Simulation summary

1. monoclinic HgLi$_{2}$SSe$_{3}$Sn (space group Cm, no. 8): PET-OMAD-S (machine-learned potential) E$_{f}$ -0.7 eV per atom
2. monoclinic ordered PtS$_{1.5}$Se$_{0.5}$ (space group Pm, no. 6): vdW-DF-cx E$_{f}$ -0.4 eV per atom
3. orthorhombic CoMnRhSn (space group Pmmm, no. 47): PBEsol+DMFT largest persistent d-electron local moment in the paramagnet 3.733 μB, largest equal-time local magnetic moment of any d shell 3.855 μB
4. trigonal As$_{3}$In$_{4}$N (space group P3m1, no. 156): HSEsol density of states within about 0.2 eV of the Fermi energy 0.053 states/eV per atom
5. rhombohedral BiCd$_{2}$O$_{6}$Y (space group R3, no. 146): HISS calculated VBM–CBM gap 3.7 eV
6. tetragonal LaNbS$_{4}$ (space group I4$_{1}$/a, no. 88): r²SCAN hole conductivity effective mass (directional harmonic mean) 1.134 m₀
7. trigonal Cd$_{2}$Mg$_{3}$S$_{6}$Zn (space group P3m1, no. 156): PBEsol bulk modulus 61 GPa
8. trigonal Al$_{2}$AsIn$_{4}$P$_{5}$ (space group P3m1, no. 156): PBEsol (remark: doubtful) ε(0) 13